[transition-state theory on rev-vdW-DF2//r2SCAN+rVV10] amorphous SiO2 with 4.1 OH per nm², H2O adsorbed on a full inhibitor layer of butylphosphonic acid (bound by BuPO3H2 + OH* → PC4H10O3* + H2O; 3.4 per nm²), 1.45 nm² cell, gas at 10 Pa (remark: r2SCAN+rVV10 missed its lab check on layers' densities and losses; one patch of a glass that a learned potential made; the slab has a lower form): log10 θ_mol,eq (fractional, non-reactive) at 250 °C = -4.0
[transition-state theory on optB88-vdW//r2SCAN+rVV10] amorphous Si3N4 with 4.3 NH2 and 4.3 NH per 100 Å² of surface, MoO2Cl2 adsorbed on a full inhibitor layer of benzoic acid (bound by PhCOOH + NH2* → C7H5O2* + NH3; 4.3 per nm²), 1.16 nm² cell, gas at 10 Pa (remark: not checked against measurements; one patch of a glass that a learned potential made; the slab has a lower form; with estimated vibrations): log10 θ_mol,eq (fractional, non-reactive) at 400 °C = -9.6
[transition-state theory on optB88-vdW//r2SCAN+rVV10] clean ruthenium (0001) surface, HfI4 adsorbed on a full inhibitor layer of (dimethylamino)trimethylsilane (bound by SiMe3(NMe2) → SiC5H14N* + ½ H2; 1.9 per nm²), 1.57 nm² cell, gas at 10 Pa (remark: not checked against measurements; with estimated vibrations): log10 θ_mol,eq (fractional, non-reactive) at 250 °C = -9.7
[transition-state theory on rev-vdW-DF2//r2SCAN+rVV10] bare W(110), MoOF4 adsorbed on a full inhibitor layer of aniline (bound by aniline → C6H6N* + ½ H2; 2.0 per nm²), less one molecule per cell,, 1.48 nm² cell, gas at 10 Pa (remark: not checked against measurements; with estimated vibrations): log10 θ_mol,eq (fractional, non-reactive) at 400 °C = 0.0